Calculated properties

- Cu2SiSSe2 (Cmc21), silicon-site aluminum (Al_Si), 1 of 6 replaced: DFT-r2SCAN unit-cell edge length a 11.41 angstrom, lattice constant b 6.589 angstrom, c-axis lattice parameter 6.254 angstrom, avg. dopant–NN distance (4 neighbors) 2.327 angstrom, lattice volume change on a per-atom basis 0.538 %
- MgCN2, (11-20)-oriented film, approximately 8 Å thick, with Ba on the outermost Mg sites: DFT-r2SCAN EA 0.51 eV